Simulation summary

Within GFN1-xTB (tight binding), W3MoS8 (Imm2) (remark: doubtful: it relaxed to a cell whose proportions differ from the given one's by over 8%) is found to have an orientationally averaged effective hole mass (harmonic average) of 0.753 m_e.

ZnCdSn2O6 (R3) was studied in r²SCAN, where its orientationally averaged effective hole mass (harmonic average) equals 2.119 m_e.

tetragonal Rb2GeClBr5 (I4mm, #107) (+2.4% biaxial strain parallel to (001)) was studied in GLLB-SC (remark: doubtful), where its orientationally averaged effective hole mass (harmonic average) equals 1.585 m_e.

monoclinic C3H6N6O5 (P21/c, #14) (under an applied pressure of 1.5 GPa) was studied in r2SCAN+D3(BJ) (remark: doubtful), where its orientationally averaged effective hole mass (harmonic average) equals 6.360 m_e.

Within GGA-PBEsol, cubic perovskite SrSiO3 (-0.5% biaxial strain parallel to (001)) (remark: doubtful) is found to have an orientationally averaged effective hole mass (harmonic average) of 0.857 m_e.

Within GGA-PBEsol, triclinic CsSe3 (P-1, #2) (+2.4% axial strain along [001] at fixed cross-section) is found to have an orientationally averaged effective hole mass (harmonic average) of 1.940 m_e.

Within optPBE-vdW, monoclinic SnWO5 (C2, #5) (+1% [010] uniaxial strain) is found to have an orientationally averaged effective hole mass (harmonic average) of 3.161 m_e.

Within r²SCAN, monoclinic Ag3HfF7 (Cm, #8) (remark: doubtful) is found to have an orientationally averaged effective hole mass (harmonic average) of 6.343 m_e.

pretulite (ScPO4) (+1.6% [100] uniaxial strain) was studied in GGA-PBEsol, where its orientationally averaged effective hole mass (harmonic average) equals 2.431 m_e, its total energy per atom referenced to zero strain equals 1.764 meV atom⁻¹ and its uniaxial stress σ (positive in tension) equals 3.716 GPa.

scheelite-type YVO4 was studied in OFR2, where its orientationally averaged effective hole mass (harmonic average) equals 2.254 m_e.

monoclinic BiS2 (C2/m, #12) (+1.6% [001] uniaxial strain) was studied in r2SCAN+D3(BJ), where its orientationally averaged effective hole mass (harmonic average) equals 0.323 m_e, its total energy per atom referenced to zero strain equals 0.696 meV atom⁻¹ and its uniaxial stress σ (positive in tension) equals 0.637 GPa.

Within AK13, rhombohedral RbK4CuAs2 (R-3m, #166) (constrained to the RbK4CuSb2 lattice) (remark: doubtful) is found to have an orientationally averaged effective hole mass (harmonic average) of 3.723 m_e.

ilmenite-type ZnSiO3 (R-3) (+2% biaxial strain in the (10-10) plane, other dimensions held) was studied in PBEsol+D3 (remark: doubtful), where its orientationally averaged effective hole mass (harmonic average) equals 1.775 m_e.

Within HSE, rhombohedral HfSn3S7Se (R3m, #160) (remark: doubtful) is found to have an orientationally averaged effective hole mass (harmonic average) of 1.183 m_e.

Within mBJ, Cd4ZnSe5 (I-4) is found to have an orientationally averaged effective hole mass (harmonic average) of 0.391 m_e.

chloranil (C6Cl4O2) was studied in vdW-DF-C09, where its orientationally averaged effective hole mass (harmonic average) equals 1.814 m_e.

rhombohedral C6H18B3Cl6N3Pb3 (R3c, #161) was studied in LDA (remark: doubtful), where its orientationally averaged effective hole mass (harmonic average) equals 1.639 m_e.

orthorhombic GaB3N4 (Imm2, #44) (under an applied pressure of 8 GPa) was studied in r2SCAN+D3(BJ), where its orientationally averaged effective hole mass (harmonic average) equals 0.759 m_e.

Within GGA-PBEsol, tetragonal ZnAc2O4 (I4/mmm, #139) (+1% biaxial strain parallel to (001)) is found to have an orientationally averaged effective hole mass (harmonic average) of 0.689 m_e, a total energy per atom referenced to zero strain of 2.007 meV atom⁻¹ and an avg. in-plane stress (+ = tension) of 2.317 GPa.

orthorhombic CuSiO3 (Pmma, #51) was studied in rev-vdW-DF2 (remark: not the ground state; doubtful: the gap is so narrow that the bands may be inverted), where its orientationally averaged effective hole mass (harmonic average) equals 2.322 m_e.

Within LDA, Ge3Cl2Br4 (P-3m1) (+1.2% biaxial strain in the (0001) plane) (remark: doubtful) is found to have an orientationally averaged effective hole mass (harmonic average) of 1.092 m_e.

Ba2AuN (R3m) was studied in r²SCAN, where its orientationally averaged effective hole mass (harmonic average) equals 1.199 m_e, its Hill shear modulus equals 15.86 GPa, its Young's modulus E in the Hill approximation equals 41.98 GPa, its E − E(R-3m) equals 3.54 meV atom⁻¹ and its polycrystalline Poisson's ratio ν (Hill average) equals 0.324.

Within GGA-PBEsol, rhombohedral TiSn3S7Se (R3m, #160) (-2% [0001] uniaxial strain) (remark: doubtful: the gap is so narrow that the bands may be inverted) is found to have an orientationally averaged effective hole mass (harmonic average) of 0.822 m_e.

Within GGA-PBEsol, monoclinic RbZn2I5 (C2, #5) is found to have an orientationally averaged effective hole mass (harmonic average) of 0.933 m_e.

Within r²SCAN, orthorhombic CdF2 (Pnma, #62) (+1% biaxial strain parallel to (010)) (remark: doubtful) is found to have an orientationally averaged effective hole mass (harmonic average) of 5.438 m_e.

Y3GaO6 (Cmc21) was studied in HSE (remark: doubtful), where its orientationally averaged effective hole mass (harmonic average) equals 1.835 m_e.

As measured, unstrained GaN (zincblende, wurtzite) has a hole mass of 0.6 m_e (300 K). Within mTASK, β-GaN (+0.8% [110] uniaxial strain) is found to have an orientationally averaged effective hole mass (harmonic average) of 0.371 m_e.

Experimentally, unstrained CdSiP2 (chalcopyrite, I-42d) has a hole mass of 0.7 m_e. tetragonal CdSiP2 (I-42d, #122) (-1.5% biaxial strain parallel to (001)) was studied in r²SCAN, where its orientationally averaged effective hole mass (harmonic average) equals 0.313 m_e, its total energy per atom referenced to zero strain equals 3.262 meV atom⁻¹ and its avg. in-plane stress (+ = tension) equals -1.672 GPa.

monoclinic Ba2CN2Cl2 (C2/m, #12) (constrained to the Eu2CN2Cl2 lattice) was studied in r²SCAN, where its orientationally averaged effective hole mass (harmonic average) equals 3.754 m_e.

Within r²SCAN, cubic CaO (Pm-3m, #221) (under an applied pressure of 4 GPa) is found to have an orientationally averaged effective hole mass (harmonic average) of 0.724 m_e.

Within OFR2, orthorhombic ClF5 (Cmc21, #36) (remark: doubtful) is found to have an orientationally averaged effective hole mass (harmonic average) of 3.910 m_e.

C7H3F2N (P21/m) (at 3 GPa) was studied in r2SCAN+D3(BJ)-ATM (remark: doubtful), where its orientationally averaged effective hole mass (harmonic average) equals 2.381 m_e.